| Compound | Space group | Functional | Energy of formation [eV/atom] |
|---|---|---|---|
| MgPbSeTe | R3m | PET-MAD-S 1.6 (machine-learned potential) | -0.87 |